Simulation summary

SrRh2Sn2 [I4/mmm], (101) surface, 12.3 Å film by HSE06 hybrid DFT → theoretical band gap 0.0 eV
CuPt2Co [P4/mmm] by HSE06 hybrid DFT → theoretical band gap 0.0 eV